When H on N's site in wurtzite AlN (P63mc) (charge -1, 1 unpaired electron, H relaxed off the site, like an interstitial beside a vacancy, no free-carrier scattering, 1e20 defects/cm³) is calculated with PBEsol (partly with r2SCAN force constants) + T-matrix and Boltzmann transport (remark: the same calculation in r2SCAN missed its lab check on dopants that give free carriers; the defect's scattering is probably a little low; leaves out scattering by the defect's spin or reorientation; the change in the bonds probably reaches beyond the atoms calculated; from a small supercell, whose images affect the defect strongly), the mean inverse phonon lifetime at 2 THz from defect-induced force-constant changes alone is 8.0 ns⁻¹, the mean inverse phonon lifetime at 3 THz from defect-induced force-constant changes alone is 150 ns⁻¹, the mean inverse phonon lifetime at 4 THz from defect-induced force-constant changes alone is 190 ns⁻¹, the mean inverse phonon lifetime at 6 THz from defect-induced force-constant changes alone is 150 ns⁻¹, the mean inverse phonon lifetime at 8 THz from defect-induced force-constant changes alone is 120 ns⁻¹ and the mean inverse phonon lifetime at 12 THz from defect-induced force-constant changes alone is 150 ns⁻¹.
We ran PBEsol (partly with r2SCAN force constants) + T-matrix and Boltzmann transport on Ag on Mg's site in MgO (Fm-3m) (charge -1, no free-carrier scattering, 1e20 defects/cm³) (remark: the same calculation in r2SCAN missed its lab check on dopants that give free carriers; the defect's scattering is probably a little low) and found that its mean inverse phonon lifetime at 2 THz from defect-induced force-constant changes alone is 0.30 ns⁻¹, its mean inverse phonon lifetime at 3 THz from defect-induced force-constant changes alone is 1.6 ns⁻¹, its mean inverse phonon lifetime at 4 THz from defect-induced force-constant changes alone is 5.9 ns⁻¹, its mean inverse phonon lifetime at 6 THz from defect-induced force-constant changes alone is 130 ns⁻¹, its mean inverse phonon lifetime at 8 THz from defect-induced force-constant changes alone is 110 ns⁻¹ and its mean inverse phonon lifetime at 12 THz from defect-induced force-constant changes alone is 170 ns⁻¹.
We ran r2SCAN + T-matrix and Boltzmann transport on Au on the Ga site in gallium arsenide (charge state -2, free-carrier scattering neglected, defect concentration 1 × 10²⁰ cm⁻³) (remark: this method missed its lab check on dopants that give free carriers; the defect's scattering is probably a little low) and found that its mean inverse phonon lifetime at 0.5 THz from defect-induced force-constant changes alone is 0.020 ns⁻¹, its mean inverse phonon lifetime at 1 THz from defect-induced force-constant changes alone is 0.52 ns⁻¹, its mean inverse phonon lifetime at 1.5 THz from defect-induced force-constant changes alone is 27 ns⁻¹, its mean inverse phonon lifetime at 2 THz from defect-induced force-constant changes alone is 62 ns⁻¹, its mean inverse phonon lifetime at 3 THz from defect-induced force-constant changes alone is 57 ns⁻¹ and its mean inverse phonon lifetime at 4 THz from defect-induced force-constant changes alone is 3.1 ns⁻¹.
We ran HSE06 (partly with r2SCAN force constants) + T-matrix and Boltzmann transport on C on the Ga site in monoclinic gallium oxide (Ga(tet) site, q = +1, relaxed off-site C, N_defect = 1e20 cm^-3, no scattering by free carriers) (remark: the same calculation in r2SCAN missed its lab check on dopants that give free carriers; the defect's scattering is probably a little low; the longest shear waves are probably too slow) and found that its mean inverse phonon lifetime at 1 THz from defect-induced force-constant changes alone is 0.97 ns⁻¹.
When C on Hf's site in monoclinic HfO2 (P21/c) (charge -4, C relaxed off the site, like an interstitial beside a vacancy, no free-carrier scattering, 1e20 defects/cm³) is calculated with PBEsol (partly with r2SCAN force constants) + T-matrix and Boltzmann transport (remark: the same calculation in r2SCAN missed its lab check on dopants that give free carriers; the defect's scattering is probably a little low; the host's anharmonic force constants fit less well than usual), the mean inverse phonon lifetime at 1.5 THz from defect-induced force-constant changes alone is 84 ns⁻¹, the mean inverse phonon lifetime at 2 THz from defect-induced force-constant changes alone is 150 ns⁻¹, the mean inverse phonon lifetime at 3 THz from defect-induced force-constant changes alone is 140 ns⁻¹, the mean inverse phonon lifetime at 4 THz from defect-induced force-constant changes alone is 150 ns⁻¹, the mean inverse phonon lifetime at 6 THz from defect-induced force-constant changes alone is 160 ns⁻¹ and the mean inverse phonon lifetime at 8 THz from defect-induced force-constant changes alone is 190 ns⁻¹.
We ran PBEsol (partly with r2SCAN force constants) + T-matrix and Boltzmann transport on Ta on the Ge site in zinc blende Ge₀.₅Si₀.₅ (ordered configuration, -1 charge state, 2 unpaired spins, carrier scattering excluded, defect density 1e20 cm⁻³) (remark: the same calculation in r2SCAN missed its lab check on dopants that give free carriers; leaves out scattering by the defect's spin or reorientation; from a small supercell, whose images affect the defect strongly; the real, disordered material conducts heat much less well) and found that its mean inverse phonon lifetime at 0.5 THz from defect-induced force-constant changes alone is 0.055 ns⁻¹, its mean inverse phonon lifetime at 1 THz from defect-induced force-constant changes alone is 0.98 ns⁻¹, its mean inverse phonon lifetime at 1.5 THz from defect-induced force-constant changes alone is 6.7 ns⁻¹, its mean inverse phonon lifetime at 2 THz from defect-induced force-constant changes alone is 87 ns⁻¹, its mean inverse phonon lifetime at 3 THz from defect-induced force-constant changes alone is 90 ns⁻¹ and its mean inverse phonon lifetime at 4 THz from defect-induced force-constant changes alone is 67 ns⁻¹.
When Be on the Zn site in zinc oxide (with 1 × 10²⁰ cm⁻³ of charge-neutral defects) is calculated with PBEsol (partly with r2SCAN force constants) + T-matrix and Boltzmann transport (remark: the same calculation in r2SCAN missed its lab check), the mean inverse phonon lifetime at 1.5 THz from defect-induced force-constant changes alone is 1.4 ns⁻¹, the mean inverse phonon lifetime at 2 THz from defect-induced force-constant changes alone is 3.6 ns⁻¹, the mean inverse phonon lifetime at 3 THz from defect-induced force-constant changes alone is 26 ns⁻¹ and the mean inverse phonon lifetime at 4 THz from defect-induced force-constant changes alone is 42 ns⁻¹.
We ran PBEsol (partly with r2SCAN force constants) + T-matrix and Boltzmann transport on Sn on the B site in cubic boron nitride (charge state +1, free-carrier scattering neglected, defect concentration 1 × 10²⁰ cm⁻³) (remark: the same calculation in r2SCAN missed its lab check on dopants that give free carriers; the defect's scattering is probably a little low; from a small supercell, whose images affect the defect strongly) and found that its mean inverse phonon lifetime at 3 THz from defect-induced force-constant changes alone is 0.15 ns⁻¹, its mean inverse phonon lifetime at 4 THz from defect-induced force-constant changes alone is 0.53 ns⁻¹, its mean inverse phonon lifetime at 6 THz from defect-induced force-constant changes alone is 3.4 ns⁻¹, its mean inverse phonon lifetime at 8 THz from defect-induced force-constant changes alone is 16 ns⁻¹, its mean inverse phonon lifetime at 12 THz from defect-induced force-constant changes alone is 180 ns⁻¹ and its mean inverse phonon lifetime at 16 THz from defect-induced force-constant changes alone is 120 ns⁻¹.
When Fe on the C site in 3C-silicon carbide (F-43m, No. 216) (defect charge +1, 1 unpaired spin, Fe shifted off its lattice site, akin to an interstitial-vacancy complex, no phonon scattering by electrons or holes, 1E20 defects/cc) is calculated with PBEsol (partly with r2SCAN force constants) + T-matrix and Boltzmann transport (remark: the same calculation in r2SCAN missed its lab check on dopants that give free carriers; the defect's scattering is probably a little low; leaves out scattering by the defect's spin or reorientation; from a small supercell, whose images affect the defect strongly; rough, as it relaxed to another structure than r2SCAN's; that move may be an artifact of one k-point; sensitive to a small gap between the defect's levels), the mean inverse phonon lifetime at 2 THz from defect-induced force-constant changes alone is 1.0 ns⁻¹, the mean inverse phonon lifetime at 3 THz from defect-induced force-constant changes alone is 7.5 ns⁻¹, the mean inverse phonon lifetime at 4 THz from defect-induced force-constant changes alone is 46 ns⁻¹, the mean inverse phonon lifetime at 6 THz from defect-induced force-constant changes alone is 190 ns⁻¹, the mean inverse phonon lifetime at 8 THz from defect-induced force-constant changes alone is 180 ns⁻¹ and the mean inverse phonon lifetime at 12 THz from defect-induced force-constant changes alone is 140 ns⁻¹.
When Ga on Al's site in zinc-blende AlAs (F-43m) (neutral, 1e20 defects/cm³) is calculated with r2SCAN + T-matrix and Boltzmann transport (remark: this method missed its lab check), the mean inverse phonon lifetime at 0.5 THz from defect-induced force-constant changes alone is 0.00012 ns⁻¹, the mean inverse phonon lifetime at 1 THz from defect-induced force-constant changes alone is 0.0026 ns⁻¹, the mean inverse phonon lifetime at 1.5 THz from defect-induced force-constant changes alone is 0.018 ns⁻¹, the mean inverse phonon lifetime at 2 THz from defect-induced force-constant changes alone is 0.081 ns⁻¹, the mean inverse phonon lifetime at 3 THz from defect-induced force-constant changes alone is 1.4 ns⁻¹ and the mean inverse phonon lifetime at 4 THz from defect-induced force-constant changes alone is 0.93 ns⁻¹.
We ran HSE06 (partly with r2SCAN force constants) + T-matrix and Boltzmann transport on the Mg interstitial in gallium nitride (charge state +2, free-carrier scattering neglected, defect concentration 1 × 10²⁰ cm⁻³) (remark: the same calculation in r2SCAN missed its lab check on dopants that give free carriers; the defect's scattering is probably a little low) and found that its mean inverse phonon lifetime at 1 THz from defect-induced force-constant changes alone is 0.039 ns⁻¹, its mean inverse phonon lifetime at 1.5 THz from defect-induced force-constant changes alone is 0.22 ns⁻¹, its mean inverse phonon lifetime at 2 THz from defect-induced force-constant changes alone is 0.82 ns⁻¹, its mean inverse phonon lifetime at 3 THz from defect-induced force-constant changes alone is 7.9 ns⁻¹, its mean inverse phonon lifetime at 4 THz from defect-induced force-constant changes alone is 100 ns⁻¹ and its mean inverse phonon lifetime at 6 THz from defect-induced force-constant changes alone is 110 ns⁻¹.
We ran r2SCAN + T-matrix and Boltzmann transport on Li on Ge's site in diamond-cubic Ge (Fd-3m) (charge -1, 2 unpaired electrons, no free-carrier scattering, 1e20 defects/cm³) (remark: this method missed its lab check on dopants that give free carriers; leaves out scattering by the defect's spin or reorientation; rough, as its electronic state depends on the k-points; rough, as an atom is too loosely held to be harmonic) and found that its mean inverse phonon lifetime at 0.5 THz from defect-induced force-constant changes alone is 0.28 ns⁻¹, its mean inverse phonon lifetime at 1 THz from defect-induced force-constant changes alone is 22 ns⁻¹, its mean inverse phonon lifetime at 1.5 THz from defect-induced force-constant changes alone is 91 ns⁻¹, its mean inverse phonon lifetime at 2 THz from defect-induced force-constant changes alone is 110 ns⁻¹, its mean inverse phonon lifetime at 3 THz from defect-induced force-constant changes alone is 88 ns⁻¹ and its mean inverse phonon lifetime at 4 THz from defect-induced force-constant changes alone is 170 ns⁻¹.